Calculated properties

Within HSE06, InI (Cmcm, orthorhombic) is found to have a calculated band gap of 1.41 eV. AlCu2Sc8 (C2/m, monoclinic) was studied in r2SCAN, where its calculated band gap equals 0.00 eV. Ag2CaBa2S4 (C2/m, monoclinic) was studied in HSE06, where its calculated band gap equals 2.44 eV. Ni2BiSmO6 (R3, rhombohedral) was studied in HSE06 (remark: 4f levels left out), where its calculated band gap equals 2.01 eV. Within HSE06, FeCoSr4O8 (Cmmm, orthorhombic) is found to have a calculated band gap of 1.30 eV. PuAg2Rb2S4 (C2/m, monoclinic) was studied in HSE06, where its calculated band gap equals 1.19 eV. NiGeS3 (Amm2, orthorhombic) was studied in HSE06, where its calculated band gap equals 2.02 eV. Mn3LiF7 (Cmcm, orthorhombic) was studied in HSE06, where its calculated band gap equals 5.05 eV. Within HSE06, Mo3TlO8 (C2/m, monoclinic) is found to have a calculated band gap of 2.26 eV. Within r2SCAN, AlAu3Ca2 (Fmmm, orthorhombic) is found to have a calculated band gap of 0.00 eV. Cs3RbCo2Br8 (P-3m1) was studied in r2SCAN+U+rVV10, where its calculated band gap equals 3.27 eV. Na2Cu2Si4O11·2H2O (P-1, triclinic) was studied in HSE06, where its calculated band gap equals 4.50 eV. IrV2C (R-3m, rhombohedral) was studied in r2SCAN, where its calculated band gap equals 0.00 eV. Pu3HgNa4S8 (R-3m, rhombohedral) was studied in r2SCAN, where its calculated band gap equals 0.00 eV. Cu2Ge2AsP3 (C2) was studied in HSE06, where its calculated band gap equals 0.00 eV. Within HSE06, Nd(NH2SO3)3·2H2O (P-1) (remark: 4f levels left out) is found to have a calculated band gap of 7.47 eV. Within HSE06, K2AsH (Cmcm, orthorhombic) is found to have a calculated band gap of 1.90 eV. Ta3W(PO4)6 (R3) was studied in HSE06, where its calculated band gap equals 1.46 eV. Within HSE06, PuU3Cs2O12 (R-3m, rhombohedral) is found to have a calculated band gap of 3.21 eV. Within HSE06, CrInMgS4 (Imma, orthorhombic) is found to have a calculated band gap of 2.49 eV. Within HSE06, Y5ScP6 (C2/m) is found to have a calculated band gap of 0.00 eV. RhCs2OCl5 (Cmcm, orthorhombic) was studied in HSE06, where its calculated band gap equals 2.62 eV. IrRhY2Ge2 (Pmc21, orthorhombic) was studied in HSE06, where its calculated band gap equals 0.00 eV. PdIr2Fe (R-3m, rhombohedral) was studied in HSE06, where its calculated band gap equals 0.00 eV.